Relaxed structures from a DFT study of these cases:
- MoO2Cl2 adsorbed on a full inhibitor layer of octylphosphonic acid (bound by OctPO3H2 → PC8H18O3* + ½ H2; 5.0 per nm²) on bare TiN(100)
- the reaction [C8H17O3P]H* + MoO2Cl2 → [C8H17O3P]MoOCl2(OH)* at a full inhibitor layer of octylphosphonic acid (bound by OctPO3H2 → PC8H18O3* + ½ H2; 5.0 per nm²) on bare TiN(100)
- the reaction MoO2Cl2 → MoO2Cl* + Cl* at a full inhibitor layer of octylphosphonic acid (bound by OctPO3H2 → PC8H18O3* + ½ H2; 5.0 per nm²) on bare TiN(100)
- MoO2Cl2 adsorbed on a full inhibitor layer of octylphosphonic acid (bound by OctPO3H2 → PC8H18O3* + ½ H2; 5.0 per nm²), less one molecule per cell, on bare TiN(100)
- the reaction [C8H17O3P]H* + MoO2Cl2 → [C8H17O3P]MoOCl2(OH)* at a full inhibitor layer of octylphosphonic acid (bound by OctPO3H2 → PC8H18O3* + ½ H2; 5.0 per nm²), less one molecule per cell, on bare TiN(100)
- the reaction MoO2Cl2 → MoO2Cl* + Cl* at a full inhibitor layer of octylphosphonic acid (bound by OctPO3H2 → PC8H18O3* + ½ H2; 5.0 per nm²), less one molecule per cell, on bare TiN(100)

They can include metastable forms and reference structures, such as a clean host or a free molecule. Learned potentials proposed many of the starting structures, and made any amorphous part.

A slab (C64Cl2H144MoN80O26P8Ti80), relaxed in r2SCAN+rVV10 with the first 80 atoms held:
405
Lattice="13.3585 0 0 0 13.3585 0 0 0 32.5" pbc="T T F"
N 0 0 6
N 6.679 0 6
Ti 4.676 0.668 6
Ti 11.355 0.668 6
N 2.672 1.336 6
N 9.351 1.336 6
Ti 0.668 2.004 6
Ti 7.347 2.004 6
N 5.343 2.672 6
N 12.023 2.672 6
Ti 3.34 3.34 6
Ti 10.019 3.34 6
N 1.336 4.008 6
N 8.015 4.008 6
Ti 6.011 4.676 6
Ti 12.691 4.676 6
N 4.008 5.343 6
N 10.687 5.343 6
Ti 2.004 6.011 6
Ti 8.683 6.011 6
N 0 6.679 6
N 6.679 6.679 6
Ti 4.676 7.347 6
Ti 11.355 7.347 6
N 2.672 8.015 6
N 9.351 8.015 6
Ti 0.668 8.683 6
Ti 7.347 8.683 6
N 5.343 9.351 6
N 12.023 9.351 6
Ti 3.34 10.019 6
Ti 10.019 10.019 6
N 1.336 10.687 6
N 8.015 10.687 6
Ti 6.011 11.355 6
Ti 12.691 11.355 6
N 4.008 12.023 6
N 10.687 12.023 6
Ti 2.004 12.691 6
Ti 8.683 12.691 6
Ti 0 0 8.112
Ti 6.679 0 8.112
N 4.676 0.668 8.112
N 11.355 0.668 8.112
Ti 2.672 1.336 8.112
Ti 9.351 1.336 8.112
N 0.668 2.004 8.112
N 7.347 2.004 8.112
Ti 5.343 2.672 8.112
Ti 12.023 2.672 8.112
N 3.34 3.34 8.112
N 10.019 3.34 8.112
Ti 1.336 4.008 8.112
Ti 8.015 4.008 8.112
N 6.011 4.676 8.112
N 12.691 4.676 8.112
Ti 4.008 5.343 8.112
Ti 10.687 5.343 8.112
N 2.004 6.011 8.112
N 8.683 6.011 8.112
Ti 0 6.679 8.112
Ti 6.679 6.679 8.112
N 4.676 7.347 8.112
N 11.355 7.347 8.112
Ti 2.672 8.015 8.112
Ti 9.351 8.015 8.112
N 0.668 8.683 8.112
N 7.347 8.683 8.112
Ti 5.343 9.351 8.112
Ti 12.023 9.351 8.112
N 3.34 10.019 8.112
N 10.019 10.019 8.112
Ti 1.336 10.687 8.112
Ti 8.015 10.687 8.112
N 6.011 11.355 8.112
N 12.691 11.355 8.112
Ti 4.008 12.023 8.112
Ti 10.687 12.023 8.112
N 2.004 12.691 8.112
N 8.683 12.691 8.112
Ti 4.695 0.671 10.224
Ti 11.336 0.668 10.219
N 2.671 1.334 10.235
Ti 0.657 2.031 10.219
Ti 7.363 2.003 10.221
N 5.35 2.669 10.246
Ti 10.031 3.341 10.227
Ti 3.346 3.355 10.214
Ti 6.009 4.66 10.223
Ti 12.691 4.678 10.232
N 4.008 5.348 10.248
Ti 1.996 6.006 10.241
Ti 8.708 6.002 10.217
N 6.682 6.68 10.235
Ti 4.658 7.352 10.219
Ti 11.357 7.356 10.236
Ti 0.673 8.683 10.236
Ti 7.35 8.706 10.216
Ti 3.335 10.021 10.229
Ti 10.018 10.016 10.229
Ti 12.676 11.334 10.233
Ti 6 11.35 10.222
Ti 2.012 12.661 10.217
Ti 8.674 12.686 10.235
N 13.357 13.356 10.238
N 9.351 1.334 10.26
N 12.023 2.672 10.258
N 1.337 4.012 10.26
N 8.022 4.008 10.251
N 10.697 5.346 10.264
N 0 6.681 10.273
N 2.667 8.013 10.258
N 9.349 8.014 10.251
N 5.339 9.35 10.256
N 12.022 9.347 10.264
N 1.33 10.682 10.262
N 8.013 10.693 10.26
N 4.008 12.024 10.253
N 10.681 12.021 10.263
N 6.68 13.357 10.259
Ti 0.004 0.001 12.217
Ti 2.674 1.336 12.214
Ti 6.682 6.679 12.215
N 11.373 0.646 12.287
N 4.66 0.693 12.299
N 0.678 1.988 12.346
N 7.359 1.992 12.286
Ti 5.363 2.691 12.339
N 3.355 3.315 12.28
N 10.022 3.357 12.288
N 6.02 4.698 12.31
N 12.711 4.662 12.301
Ti 4.007 5.333 12.338
N 2.001 6.022 12.333
N 8.681 6.001 12.303
N 4.696 7.328 12.289
N 11.338 7.361 12.308
Ti 9.339 8.011 12.348
N 0.676 8.669 12.301
N 7.329 8.683 12.3
N 3.327 10.032 12.304
N 10.017 10.005 12.294
N 6.009 11.344 12.284
N 12.679 11.377 12.326
N 1.991 12.703 12.34
N 8.669 12.711 12.31
Ti 6.662 0.008 12.366
Ti 9.352 1.333 12.395
Ti 12.047 2.67 12.394
Ti 1.338 3.994 12.393
Ti 8.035 4.022 12.358
Ti 10.687 5.345 12.389
Ti 0.001 6.688 12.404
Ti 2.685 8.011 12.361
Ti 12.015 9.348 12.402
Ti 5.356 9.353 12.394
Ti 1.329 10.695 12.383
Ti 7.992 10.679 12.396
Ti 3.985 12.021 12.378
Ti 10.668 12.017 12.374
O 9.602 1.423 14.35
O 11.879 2.576 14.372
O 5.606 2.834 14.398
O 7.945 3.9 14.405
O 1.592 4.005 14.406
O 3.867 5.151 14.412
O 10.917 5.37 14.414
O 2.942 8.043 14.408
O 5.187 9.267 14.378
O 12.228 9.42 14.385
O 8.113 10.795 14.366
O 4.126 12.121 14.355
O 6.387 13.313 14.443
O 13.091 6.669 14.457
O 1.172 10.568 14.452
O 10.41 11.884 14.461
Cl 8.94 7.906 14.77
H 4.821 1.729 15.118
H 5.16 5.143 15.139
P 10.687 2.086 15.192
P 6.663 3.63 15.188
P 2.615 4.773 15.227
H 2.266 6.892 15.204
P 4.015 8.799 15.223
P 13.251 10.186 15.217
P 9.127 11.512 15.241
H 11.709 11.663 15.235
P 5.079 12.962 15.183
P 12.01 5.989 15.26
H 7.709 13.121 15.268
H 9.389 3.755 15.432
H 2.575 10.377 15.357
O 4.36 0.952 15.569
O 6.055 5.011 15.604
H 10.378 7.492 15.575
O 12.572 11.5 15.741
O 2.051 6.11 15.802
H 11.678 0.136 15.884
O 3.277 9.98 15.941
O 8.454 12.789 15.851
O 10.012 3.25 16.006
H 13.317 4.227 16.023
H 5.288 7.049 16.1
O 11.196 7.114 16.187
H 0.949 8.413 16.321
C 11.315 0.997 16.44
H 7.712 1.938 16.42
H 3.544 2.922 16.375
H 6.071 11.268 16.435
C 12.629 4.901 16.536
H 10.365 9.899 16.457
C 4.634 7.796 16.553
H 13.126 2.141 16.72
C 6.997 2.724 16.687
C 2.982 3.804 16.691
C 0.301 9.224 16.668
C 9.549 10.582 16.711
C 5.401 12.091 16.71
H 11.759 4.311 16.827
H 8.685 9.952 16.944
H 10.461 0.667 17.034
H 6.061 2.224 16.952
H 2.008 3.421 17.017
H 3.785 7.268 16.991
H 12.721 8.748 16.966
H 4.448 11.621 16.968
H 6.269 9.053 17.199
H 0.473 13.256 17.239
C 12.439 1.539 17.322
H 4.633 4.938 17.518
H 0.877 5.95 17.546
H 6.873 0.022 17.647
H 8.375 4.133 17.59
C 5.405 8.544 17.64
H 1.7 10.635 17.564
H 10.73 12.144 17.588
C 3.675 4.529 17.848
C 13.256 5.539 17.782
C 7.505 3.543 17.87
O 8.907 7.76 17.912
C 0.915 9.942 17.872
C 9.916 11.485 17.888
C 5.941 12.873 17.905
C 13.23 0.415 17.993
H 12.014 2.203 18.08
H 12.685 6.42 18.116
Mo 10.348 6.887 18.117
H 4.767 9.312 18.09
H 9.066 12.129 18.132
H 5.22 0.29 18.19
H 6.731 4.253 18.179
H 3.063 5.383 18.157
H 6.563 6.845 18.241
O 10.155 5.208 18.31
H 2.239 8.31 18.298
H 0.146 10.541 18.371
H 12.54 13.019 18.384
H 0.539 3.67 18.621
H 1.475 1.641 18.739
H 8.618 1.9 18.689
H 4.517 2.756 18.744
C 5.888 7.571 18.708
C 1.495 8.912 18.838
H 6.904 11.165 18.784
C 13.352 4.562 18.947
H 11.272 10.161 18.883
C 7.871 2.63 19.034
C 3.9 3.613 19.047
C 0.755 0.909 19.127
H 5.033 7.003 19.093
H 0.703 8.218 19.141
C 10.374 10.74 19.127
C 6.194 11.945 19.09
H 2.173 12.643 19.136
H 12.345 4.221 19.214
H 6.989 2.045 19.326
H 5.266 11.416 19.348
H 2.938 3.194 19.366
H 7.366 8.933 19.45
H 9.619 10.01 19.444
H 2.933 10.206 19.781
C 1.514 13.161 19.845
H 0.136 1.449 19.856
H 9.309 3.931 19.947
H 5.518 4.738 19.92
H 1.686 5.482 19.919
C 6.605 8.259 19.858
H 11.282 12.54 19.865
Cl 11.368 7.66 20.038
H 7.643 13.21 20.048
C 2.145 9.502 20.079
C 8.418 3.371 20.244
C 4.556 4.315 20.231
C 0.676 5.142 20.179
H 7.959 6.638 20.236
H 0.801 12.405 20.201
C 10.692 11.704 20.263
C 6.737 12.657 20.322
H 3.464 7.84 20.412
H 5.898 8.89 20.413
H 3.938 5.171 20.535
H 0.132 6.032 20.511
H 7.688 4.119 20.576
H 1.408 10.091 20.638
H 9.762 12.152 20.633
H 6.014 0.054 20.661
H 3.066 1.05 20.656
C 7.278 7.282 20.809
C 2.332 0.321 21.021
H 1.33 3.264 21.007
C 2.738 8.431 20.987
H 12.346 10.567 21.03
H 9.456 1.672 21.061
H 5.395 2.546 21.123
H 7.758 10.939 21.105
H 3.725 12.048 21.125
H 6.527 6.609 21.242
C 0.758 4.143 21.327
H 1.948 7.731 21.285
C 8.766 2.455 21.408
C 4.77 3.397 21.428
C 11.461 11.087 21.421
H 8.807 8.632 21.479
C 7.063 11.707 21.468
H 13.108 3.777 21.561
H 1.67 0.874 21.703
H 3.807 2.971 21.734
H 7.865 1.933 21.753
H 6.155 11.167 21.77
C 3.051 12.588 21.8
C 8.054 7.967 21.924
H 4.173 9.726 21.94
H 10.853 10.316 21.91
H 12.502 12.895 21.926
H 2.317 11.852 22.146
H 10.302 3.721 22.218
C 3.423 8.978 22.232
H 6.374 4.522 22.326
H 2.386 5.115 22.341
H 9.386 6.323 22.268
H 4.822 7.367 22.426
C 11.898 12.132 22.437
H 8.536 12.994 22.368
H 7.378 8.613 22.499
C 9.4 3.204 22.572
C 5.411 4.088 22.624
C 1.391 4.719 22.585
H 4.595 0.484 22.663
C 7.671 12.397 22.683
H 11.013 12.658 22.819
H 8.717 3.994 22.906
H 4.784 4.934 22.935
H 0.801 5.578 22.931
C 8.747 6.988 22.86
H 2.691 9.512 22.852
C 3.839 13.123 22.987
C 4.098 7.893 23.06
H 6.95 13.111 23.101
H 0.173 10.979 23.219
H 7.99 6.348 23.331
H 8.844 10.725 23.341
H 10.428 1.518 23.416
H 2.128 2.859 23.368
H 3.352 7.146 23.354
H 6.268 2.323 23.501
H 10.361 8.292 23.476
H 4.352 12.32 23.524
C 12.692 11.57 23.607
H 3.183 0.275 23.697
C 1.523 3.706 23.715
C 9.757 2.317 23.755
C 5.632 3.161 23.813
C 8.111 11.421 23.766
H 0.534 3.293 23.949
C 9.579 7.677 23.931
H 5.547 9.185 24.02
H 0.516 13.346 23.985
H 8.852 1.818 24.12
H 4.674 2.72 24.111
H 7.255 10.806 24.069
H 12.063 10.872 24.17
C 4.801 8.434 24.296
H 11.331 3.578 24.548
H 8.959 8.334 24.549
C 13.215 12.663 24.529
H 10.065 6.956 24.592
H 7.234 4.298 24.729
H 9.584 12.699 24.717
H 3.136 4.711 24.755
H 5.316 7.644 24.847
C 10.415 3.09 24.89
H 12.392 13.258 24.936
C 6.266 3.87 25.001
C 2.145 4.302 24.97
H 4.091 8.911 24.977
C 8.705 12.108 24.988
H 9.749 3.871 25.267
H 5.632 4.688 25.353
H 1.531 5.117 25.36
H 0.42 12.254 25.37
H 7.982 12.789 25.445
H 10.674 2.44 25.728
H 9.01 11.386 25.747
H 6.428 3.19 25.84
H 2.257 3.559 25.761

A slab (C64Cl2H144MoN80O26P8Ti80), relaxed in r2SCAN+rVV10 with the first 80 atoms held:
405
Lattice="13.3585 0 0 0 13.3585 0 0 0 32.5" pbc="T T F"
N 0 0 6
N 6.679 0 6
Ti 4.676 0.668 6
Ti 11.355 0.668 6
N 2.672 1.336 6
N 9.351 1.336 6
Ti 0.668 2.004 6
Ti 7.347 2.004 6
N 5.343 2.672 6
N 12.023 2.672 6
Ti 3.34 3.34 6
Ti 10.019 3.34 6
N 1.336 4.008 6
N 8.015 4.008 6
Ti 6.011 4.676 6
Ti 12.691 4.676 6
N 4.008 5.343 6
N 10.687 5.343 6
Ti 2.004 6.011 6
Ti 8.683 6.011 6
N 0 6.679 6
N 6.679 6.679 6
Ti 4.676 7.347 6
Ti 11.355 7.347 6
N 2.672 8.015 6
N 9.351 8.015 6
Ti 0.668 8.683 6
Ti 7.347 8.683 6
N 5.343 9.351 6
N 12.023 9.351 6
Ti 3.34 10.019 6
Ti 10.019 10.019 6
N 1.336 10.687 6
N 8.015 10.687 6
Ti 6.011 11.355 6
Ti 12.691 11.355 6
N 4.008 12.023 6
N 10.687 12.023 6
Ti 2.004 12.691 6
Ti 8.683 12.691 6
Ti 0 0 8.112
Ti 6.679 0 8.112
N 4.676 0.668 8.112
N 11.355 0.668 8.112
Ti 2.672 1.336 8.112
Ti 9.351 1.336 8.112
N 0.668 2.004 8.112
N 7.347 2.004 8.112
Ti 5.343 2.672 8.112
Ti 12.023 2.672 8.112
N 3.34 3.34 8.112
N 10.019 3.34 8.112
Ti 1.336 4.008 8.112
Ti 8.015 4.008 8.112
N 6.011 4.676 8.112
N 12.691 4.676 8.112
Ti 4.008 5.343 8.112
Ti 10.687 5.343 8.112
N 2.004 6.011 8.112
N 8.683 6.011 8.112
Ti 0 6.679 8.112
Ti 6.679 6.679 8.112
N 4.676 7.347 8.112
N 11.355 7.347 8.112
Ti 2.672 8.015 8.112
Ti 9.351 8.015 8.112
N 0.668 8.683 8.112
N 7.347 8.683 8.112
Ti 5.343 9.351 8.112
Ti 12.023 9.351 8.112
N 3.34 10.019 8.112
N 10.019 10.019 8.112
Ti 1.336 10.687 8.112
Ti 8.015 10.687 8.112
N 6.011 11.355 8.112
N 12.691 11.355 8.112
Ti 4.008 12.023 8.112
Ti 10.687 12.023 8.112
N 2.004 12.691 8.112
N 8.683 12.691 8.112
Ti 4.696 0.672 10.224
Ti 11.334 0.668 10.221
N 2.671 1.334 10.236
Ti 0.655 2.031 10.22
Ti 7.363 2.001 10.223
N 5.35 2.669 10.246
Ti 10.029 3.339 10.228
Ti 3.346 3.355 10.214
Ti 6.009 4.66 10.223
Ti 12.69 4.677 10.231
N 4.007 5.348 10.247
Ti 1.995 6.006 10.239
Ti 8.707 6.002 10.216
N 6.682 6.681 10.235
Ti 4.659 7.352 10.218
Ti 11.355 7.358 10.236
Ti 0.672 8.683 10.236
Ti 7.351 8.708 10.214
Ti 3.337 10.021 10.227
Ti 10.018 10.016 10.231
Ti 12.675 11.335 10.231
Ti 6.002 11.351 10.222
Ti 2.013 12.662 10.215
Ti 8.675 12.686 10.236
N 13.357 13.357 10.239
N 9.35 1.334 10.263
N 12.022 2.671 10.26
N 1.337 4.011 10.259
N 8.02 4.007 10.251
N 10.696 5.345 10.263
N 13.357 6.68 10.273
N 2.667 8.014 10.258
N 9.348 8.014 10.254
N 12.022 9.347 10.266
N 5.34 9.35 10.256
N 1.33 10.682 10.259
N 8.014 10.694 10.263
N 4.009 12.025 10.251
N 10.68 12.021 10.264
N 6.681 13.357 10.261
Ti 0.005 0.002 12.217
Ti 2.676 1.336 12.215
Ti 6.681 6.678 12.215
N 11.371 0.645 12.287
N 4.663 0.694 12.299
N 0.677 1.988 12.347
N 7.358 1.993 12.29
Ti 5.364 2.694 12.341
N 3.354 3.316 12.279
N 10.018 3.354 12.292
N 6.018 4.699 12.309
N 12.708 4.659 12.296
Ti 4.005 5.334 12.339
N 2 6.024 12.327
N 8.68 6 12.296
N 4.696 7.329 12.286
N 11.336 7.363 12.307
N 0.676 8.668 12.3
N 7.327 8.686 12.293
N 3.329 10.032 12.301
N 10.017 10.005 12.299
N 6.012 11.344 12.284
N 12.68 11.378 12.32
N 1.992 12.703 12.335
N 8.669 12.71 12.311
Ti 6.664 0.009 12.373
Ti 9.351 1.331 12.404
Ti 12.042 2.666 12.402
Ti 1.334 3.991 12.392
Ti 8.033 4.021 12.36
Ti 10.684 5.343 12.388
Ti 0.002 6.687 12.405
Ti 2.686 8.012 12.364
Ti 9.336 8.011 12.355
Ti 5.359 9.353 12.397
Ti 12.016 9.351 12.406
Ti 1.333 10.696 12.378
Ti 7.996 10.681 12.407
Ti 3.986 12.02 12.375
Ti 10.67 12.018 12.38
O 4.133 12.119 14.339
O 9.596 1.392 14.367
O 11.858 2.552 14.375
O 5.607 2.844 14.401
O 7.932 3.919 14.409
O 1.579 4.017 14.392
O 3.855 5.16 14.406
O 10.906 5.369 14.395
O 13.09 6.652 14.441
O 2.954 8.04 14.407
O 5.199 9.256 14.377
O 12.235 9.45 14.387
O 1.187 10.582 14.426
O 8.134 10.801 14.375
O 10.421 11.902 14.471
O 6.4 13.308 14.45
Cl 8.881 7.873 14.759
H 4.821 1.741 15.095
H 5.146 5.158 15.147
P 10.671 2.074 15.21
P 6.654 3.647 15.2
P 2.602 4.78 15.219
P 11.997 5.991 15.248
H 2.253 6.895 15.206
P 4.023 8.802 15.226
P 13.272 10.21 15.209
H 11.758 11.723 15.238
P 5.078 12.97 15.171
H 2.586 10.387 15.322
P 9.153 11.501 15.261
H 7.741 13.107 15.332
H 9.355 3.744 15.384
O 4.345 0.96 15.526
H 10.449 7.518 15.519
O 6.035 5.021 15.619
O 12.623 11.543 15.726
O 2.035 6.113 15.8
H 13.356 0.898 15.888
O 3.281 9.995 15.917
O 8.471 12.756 15.915
O 9.977 3.259 15.98
H 13.258 4.201 16.008
O 11.207 7.141 16.141
H 5.332 7.1 16.183
H 11.094 0.031 16.297
H 1.041 8.47 16.278
H 3.554 2.936 16.356
H 10.267 9.742 16.363
C 11.315 1.065 16.545
H 7.718 1.969 16.459
C 12.583 4.89 16.522
H 5.994 11.263 16.483
C 4.613 7.817 16.586
C 0.352 9.238 16.64
C 6.989 2.748 16.706
C 2.956 3.795 16.669
C 9.583 10.525 16.697
C 5.344 12.115 16.713
C 12.816 1.232 16.78
H 11.696 4.32 16.806
H 13.058 2.29 16.901
H 1.982 3.376 16.942
H 12.798 8.715 16.931
H 4.364 11.687 16.941
H 6.053 2.235 16.952
H 3.755 7.25 16.954
H 8.653 10.017 16.974
H 1.946 0.309 17.175
H 10.739 1.311 17.442
H 6.206 9.018 17.426
H 0.815 5.949 17.546
H 4.517 4.988 17.587
H 1.684 10.697 17.56
H 8.336 4.159 17.656
C 5.249 8.591 17.742
H 10.095 12.385 17.73
C 13.203 5.514 17.772
H 6.876 13.237 17.765
C 7.45 3.576 17.905
C 3.575 4.51 17.871
C 0.925 9.969 17.856
C 10.16 11.309 17.895
H 13.067 12.772 17.912
C 5.845 12.906 17.916
H 5.232 0.446 18.042
C 13.329 0.472 17.997
Mo 10.05 6.908 17.994
H 4.6 9.421 18.04
H 11.223 11.074 17.982
C 1.48 0.643 18.111
H 12.598 6.352 18.124
O 8.485 7.567 18.059
H 1.693 1.714 18.18
H 6.667 4.291 18.176
H 2.905 5.312 18.197
H 0.121 10.528 18.346
H 2.352 8.44 18.369
O 10.17 5.311 18.566
H 6.151 6.86 18.637
H 4.549 2.79 18.739
H 0.673 3.727 18.671
H 8.571 1.981 18.808
C 1.518 8.971 18.847
H 12.833 0.855 18.898
C 13.324 4.526 18.927
C 5.471 7.667 18.932
C 3.822 3.558 19.037
H 6.34 11.142 19.048
C 7.762 2.67 19.09
H 12.355 4.043 19.097
H 0.762 8.212 19.074
H 4.515 7.196 19.198
Cl 11.408 8.309 19.247
C 9.466 10.993 19.215
H 8.477 11.464 19.228
C 5.752 12.058 19.179
H 2.11 12.221 19.151
H 3.223 0.209 19.267
H 6.891 2.038 19.303
H 2.897 3.018 19.275
H 9.294 9.916 19.29
H 4.713 11.73 19.313
C 2.157 13.306 19.284
H 6.972 8.877 19.878
H 1.338 5.791 19.999
H 2.88 10.222 19.962
H 9.016 4.072 20.124
H 5.226 4.83 20.063
C 1.992 9.603 20.149
C 0.419 5.225 20.202
C 6.032 8.382 20.15
C 8.162 3.427 20.349
C 4.313 4.268 20.291
H 11.319 11.136 20.278
H 7.259 13.094 20.317
C 10.279 11.45 20.421
C 6.211 12.786 20.431
H 5.636 0.357 20.542
H 13.023 5.971 20.482
H 5.337 9.175 20.457
H 1.216 10.287 20.521
H 10.292 12.548 20.478
H 7.343 4.095 20.646
H 3.568 5.015 20.596
C 1.599 0.299 20.658
H 1.49 1.388 20.747
H 0.589 13.244 20.773
H 3.04 7.856 20.855
H 6.996 6.67 21.019
H 1.449 3.567 21.099
H 9.299 1.811 21.201
H 5.355 2.599 21.16
C 2.304 8.58 21.233
C 6.277 7.443 21.323
C 0.663 4.283 21.37
H 1.396 8.004 21.449
C 8.507 2.507 21.512
C 4.578 3.318 21.451
H 13.12 3.688 21.56
H 5.346 6.915 21.565
H 9.767 9.772 21.639
H 6.617 11.01 21.57
H 3.484 0.229 21.682
H 3.676 2.723 21.651
C 9.746 10.866 21.723
C 6.064 11.949 21.691
H 2.624 12.062 21.662
H 7.64 1.882 21.761
H 8.693 11.144 21.832
H 5.012 11.662 21.815
C 2.486 13.142 21.784
H 7.722 8.682 22.323
H 3.767 9.732 22.317
H 12.544 11.383 22.267
H 1.958 5.629 22.432
H 9.831 3.884 22.499
H 5.895 4.642 22.517
C 2.828 9.2 22.521
C 1.075 5.012 22.642
C 6.792 8.153 22.567
C 5.009 4.031 22.726
H 12.015 9.771 22.703
C 8.963 3.261 22.753
H 7.586 12.983 22.808
H 0.282 5.713 22.934
H 6.074 8.927 22.865
H 2.119 9.962 22.872
C 6.541 12.67 22.942
H 4.224 4.736 23.033
C 11.963 10.823 23.008
C 10.505 11.279 22.979
H 5.963 0.236 23.065
H 8.174 3.957 23.065
H 10.462 12.37 23.099
C 1.933 0.076 23.17
H 1.832 1.152 23.332
H 3.734 7.399 23.262
H 0.943 12.99 23.296
H 7.71 6.411 23.423
H 2.194 3.402 23.508
H 10.082 1.634 23.598
H 6.122 2.404 23.566
C 3.055 8.18 23.629
C 7.038 7.217 23.742
C 1.384 4.078 23.805
H 2.107 7.677 23.849
C 9.318 2.351 23.921
C 5.318 3.081 23.875
H 9.99 10.86 23.853
H 0.513 3.442 24.001
H 6.095 6.733 24.02
H 2.58 13.037 23.956
H 4.444 2.446 24.069
H 7.004 10.911 24.081
H 8.439 1.755 24.194
C 6.428 11.835 24.209
H 5.384 11.528 24.343
H 0.287 10.705 24.39
C 12.591 10.991 24.385
H 8.58 8.401 24.701
H 4.587 9.265 24.712
H 12.528 12.029 24.722
H 10.713 3.695 24.894
H 2.665 5.438 24.904
C 3.621 8.792 24.902
H 6.617 4.416 24.982
C 7.628 7.925 24.954
C 9.817 3.119 25.138
C 1.781 4.818 25.074
H 12.074 10.375 25.125
C 5.729 3.802 25.151
H 6.956 8.705 25.319
H 2.95 9.559 25.299
H 7.968 12.847 25.348
H 0.978 5.48 25.41
C 6.913 12.577 25.446
H 9.06 3.822 25.493
H 4.933 4.465 25.501
H 6.349 0.144 25.591
H 3.766 8.04 25.681
H 7.81 7.232 25.778
H 2.008 4.129 25.889
H 10.064 2.451 25.965
H 5.957 3.101 25.956
H 6.805 11.974 26.349
